First-principles data

Q: What does PBEsol give for the ruthenium chromium antimonide RuCrSb2 (Pmc21) (collinear uudd ordering) (remark: doubtful)?
A: The E − E(FM start) is 75.61 meV per Cr atom.